Cd$_5$B$_3$O$_9$Cl in Cm; hybrid DFT (HSE06); theoretical width of the largest electronic gap close to E$_F$ 3.476 eV; theoretical gap between the highest occupied and lowest unoccupied levels 3.476 eV
titanium bismuth antimonide (Ti$_4$BiSb$_3$) in R3; DFT (LDA) (remark: doubtful: it includes the strain energy of another functional's geometry); formation energy from the elements -0.5 eV/atom
triclinic CaGe$_2$O$_5$, H$_{O}$ defect (site 1 of 5), 1 in 20; DFT (r2SCAN); length of lattice vector a 5.455 Å; b-axis lattice constant 5.578 Å; cell parameter along the c axis 6.917 Å; average distance from the impurity site to the 2 nearest atoms 1.849 Å; change in cell volume per atom 1.649 %
BiAsSe (110) in Pnma, 8.7 Å film; hybrid DFT (HSE06); ionisation energy 5.0 eV
radium iridium nickel oxide (Ra$_2$IrNiO$_6$) in Fm$\bar{3}$m; PBE0; theoretical width of the largest electronic gap close to E$_F$ 2.160 eV; theoretical gap between the highest occupied and lowest unoccupied levels 2.160 eV; highest spin magnetic moment among all atomic sites 1.769 μB
magnesium platinum silver oxide (Mg$_2$PtAg$_3$O$_6$), slab model of the (010) surface, about 14 Å thick ({11-20} on the underlying hexagonal axes), with Ba for the outermost Mg; DFT (LDA); E$_{vac}$ − E$_F$ 2.6 eV
barium bismuth oxide (Ba$_4$Bi$_2$O) in P2$_1$/m, V$_{Bi}^{0}$ defect (8-fold site), 28-atom cell; PBEsol0; net spin magnetisation per cell 1 μB
Y2ZrCo2 in Immm, (100) surface, 3.8 Å film; DFT (r2SCAN); surface energy σ 1.3 J/m2